SnW2Te2S2Se2, two-dimensional structure by r2SCAN meta-GGA (remark: doubtful) → energy of mixing from W2SnS4Se2 and W2SnTe4Se2 as such sheets -16.17 meV/atom
SnW2Te3SSe2, two-dimensional structure by MACE-MPA-0 (machine-learned potential) → energy of mixing from W2SnS4Se2 and W2SnTe4Se2 as such sheets 29.48 meV/atom